{"compound": "Cu2CoAlO4", "space_group": "P-3m1", "method": "PBEsol", "heat of formation [eV/atom]": -1.6}
{"compound": "Ti4MnAg3", "space_group": "#123", "method": "r2SCAN", "heat of formation [eV/atom]": 0.0}
{"compound": "LaMn2Si2C", "space_group": "#123", "system": "ferromagnetic", "method": "PBEsol", "heat of formation [eV/atom]": -0.5}
{"compound": "copper silicofluoride", "space_group": "#163", "method": "r2SCAN", "heat of formation [eV/atom]": -2.7}
{"compound": "MoPtSi", "space_group": "#65", "method": "PBEsol", "heat of formation [eV/atom]": -0.3}
{"compound": "In2B2PAs3", "space_group": "#8", "method": "r2SCAN", "heat of formation [eV/atom]": 0.1}
{"compound": "InB3N3Sb", "space_group": "#8", "method": "LDA", "remark": "doubtful: it includes the strain energy of another functional's geometry", "heat of formation [eV/atom]": -0.9}
{"compound": "Y2Co5Sb2", "space_group": "P4/mmm", "method": "MS-PBEl", "remark": "doubtful: it includes the strain energy of another functional's geometry", "heat of formation [eV/atom]": -0.1}